First-principles data

According to HSEsol, a Si substitutional on Sb (next to 3 Ag) in AuAgBa2Sb2 (P-6m2) (1 in every 8 substituted) has a mean density of states in a window of roughly ±0.4 eV centred on E_F of 0.168 states/eV per atom. At the DFT-r2SCAN level, an Al substitutional on B in AlB2-type niobium diboride (2.78% Al doping) shows a lattice parameter a of 3.131 angstrom, a unit-cell parameter c of 3.330 angstrom, a mean distance between the dopant and its 3 nearest neighbours of 1.998 angstrom and a relative change in volume per atom of 2.056 %. At the PBEsol+DMFT level, the (1 1 0) surface of CoRhTi4 (P4/mmm) (8.5 Å thick film) shows a largest persistent d-electron local moment in the paramagnet of 0.332 Bohr magnetons, a largest unscreened (instantaneous) d-shell local moment of 1.679 Bohr magnetons and a m*/m_band of 1.282. According to OFR2, a Pb substitutional on Pt in damiaoite (In2Pt) (1 in every 8 substituted) (remark: doubtful: it includes the strain energy of another functional's geometry) has a substitution energy of 2.1 eV. According to DFT-HSE06, a (110) film of LiCl (about 12 Å thick) has an E_vac − E_CBM of 1.8 eV. At the DFT-PBEsol level, an Y substitutional on Sc in C15 Ir2Sc (1 in every 8 substituted) shows a mean density of states in a window of roughly ±0.4 eV centred on E_F of 0.789 states/eV per atom. According to DFT-HSE06, a Cl substitutional on Se in Pd3Se4 (I41/amd) (1 in every 16 substituted) has a mean density of states in a window of roughly ±0.4 eV centred on E_F of 0.351 states/eV per atom. At the DFT-r2SCAN level, thulium trihydride (P63/mmc) shows a mean density of states in a window of roughly ±0.4 eV centred on E_F of 0.468 states/eV per atom, a spin polarisation near the Fermi level of -92.45 % and a max. atomic spin moment m_s of 1.815 Bohr magnetons. At the DFT-HSE06 level, the (10-10) surface of Au4MgCa2Sr (R-3m) (7.2 Å thick film) (remark: doubtful) shows a mean density of states in a window of roughly ±0.2 eV centred on E_F of 0.447 states/eV per atom. At the DFT-r2SCAN level, a neutral Ni vacancy (site 2 of 5) in NbNi14Zn (P4/mmm) (32-atom cell, from the pure elements) shows a defect formation energy of 1.2 eV. At the DFT-HSE06 level, a neutral Si vacancy (site 2 of 6) in SnSi6 (C2/m) (42-atom host supercell) shows a calculated highest occupied to lowest unoccupied eigenvalue gap of 0.000 eV. At the PBEsol+DMFT level, Al4Co2TaTi (P4mm) shows a calculated bandgap energy of 0.0 eV. According to PBEsol+DMFT, Fe2ScLaO6 (R3) has a largest persistent d-electron local moment in the paramagnet of 4.673 Bohr magnetons and a largest unscreened (instantaneous) d-shell local moment of 4.703 Bohr magnetons. According to DFT-r2SCAN, the (11-20) surface of AlRu4Ta3 (R-3m) (10.9 Å thick film) has a ⟨d_NN⟩ of 2.602 angstrom, a separation of the film's two opposite outermost atomic planes of 9.057 angstrom and a minimum nearest-neighbour distance of 2.500 angstrom. At the DFT-r2SCAN level, Sn3Pt2Y2 (P-1) shows a lattice parameter a of 4.247 angstrom, a b-axis lattice constant of 5.754 angstrom, a unit-cell parameter c of 7.443 angstrom, a crystallographic density D_x of 9.753 g/cc, a ⟨d_NN⟩ of 2.822 angstrom and an average distance between Sn and its 6 nearest neighbours of 2.943 angstrom. According to MS0, the (101) surface of PrFe2Si2 (I4/mmm) (7.3 Å film) (remark: doubtful: it includes the strain energy of another functional's geometry) has a specific surface energy of 1.7 J/m2. According to DFT-PBEsol, In4Al2NP5 (Pm) has a calculated highest occupied to lowest unoccupied eigenvalue gap of 0.000 eV. At the DFT-r2SCAN level, MgZn3SeTe3 (Cm) shows a mean atomic volume of 28 Å³/atom. At the DFT-PBEsol level, Mo2W3V3 (Immm) shows a bulk modulus B_0 of 269 GPa. According to DFT-HSE06, a neutral Cd antisite on the Zn site (site 1 of 2) in Zn2Hg3CdS6 (Cm) (36-atom host supercell) has a calculated largest E_g near the Fermi energy of 1.384 eV and a calculated highest occupied to lowest unoccupied eigenvalue gap of 1.384 eV. According to DFT (LDA), the (100) surface of LaAgCuGe2 (I-4m2) (6.4 Å film) has a work function φ of 4.1 eV. According to AK13, Sn2MgCaP4O16 (C2/m) has a calculated bandgap energy of 4.3 eV. According to DFT-PBEsol, a neutral Ge antisite on the Li site in CoZrLiGe (F-43m) (supercell size: 32 atoms, reference: pure elements) (remark: doubtful) has a defect formation energy of 2.6 eV. According to DFT-HSE06, SrPb4Se5 (Immm) has a lattice parameter a of 4.380 angstrom, a b-axis lattice constant of 6.184 angstrom, a unit-cell parameter c of 21.92 angstrom, a crystallographic density D_x of 7.335 g/cc, a ⟨d_NN⟩ of 3.089 angstrom and an average distance between Se and its 6 nearest neighbours of 3.096 angstrom.